{"compound": "gas-phase reaction SiMe2Cl2 + H2O → SiMe2Cl(OH) + HCl", "method": "transition-state theory on CCSD(T)//PBE0-D3(BJ)", "remark": "not checked against measurements; the barrier from the reactants' complex may be much higher", "common logarithm of the pseudo-unimolecular rate constant in s⁻¹ at 200 °C with the co-reactant at 100 Pa": -5.8, "common logarithm of the pseudo-unimolecular rate constant in s⁻¹ at 300 °C with the co-reactant at 100 Pa": -4.4, "common logarithm of the pseudo-unimolecular rate constant in s⁻¹ at 400 °C with the co-reactant at 100 Pa": -3.4}
{"compound": "gas-phase reaction AsMe3 + HF → AsMe2F + CH4", "method": "transition-state theory on ωB97M-V//PBE0-D3(BJ)", "remark": "not checked against measurements; the barrier from the reactants' complex may be much higher", "common logarithm of the pseudo-unimolecular rate constant in s⁻¹ at 200 °C with the co-reactant at 100 Pa": -18.3, "common logarithm of the pseudo-unimolecular rate constant in s⁻¹ at 300 °C with the co-reactant at 100 Pa": -14.5, "common logarithm of the pseudo-unimolecular rate constant in s⁻¹ at 400 °C with the co-reactant at 100 Pa": -11.8}
{"compound": "the gas-phase reaction BiMe3 + H2O → BiMe2(OH) + CH4", "method": "transition-state theory on ωB97M-V//PBE0-D3(BJ)", "remark": "not checked against measurements; the barrier from the reactants' complex may be much higher", "common logarithm of the pseudo-unimolecular rate constant in s⁻¹ at 200 °C with the co-reactant at 100 Pa": -14.2, "common logarithm of the pseudo-unimolecular rate constant in s⁻¹ at 300 °C with the co-reactant at 100 Pa": -11.2, "common logarithm of the pseudo-unimolecular rate constant in s⁻¹ at 400 °C with the co-reactant at 100 Pa": -9.0}
{"compound": "gas-phase reaction TaI5 + NH3 → TaI4(NH2) + HI", "method": "transition-state theory on r2SCAN-D4//ωB97M-V", "remark": "not checked against measurements; the barrier from the reactants' complex may be much higher", "common logarithm of the pseudo-unimolecular rate constant in s⁻¹ at 200 °C with the co-reactant at 100 Pa": -0.2, "common logarithm of the pseudo-unimolecular rate constant in s⁻¹ at 300 °C with the co-reactant at 100 Pa": 0.3, "common logarithm of the pseudo-unimolecular rate constant in s⁻¹ at 400 °C with the co-reactant at 100 Pa": 0.6}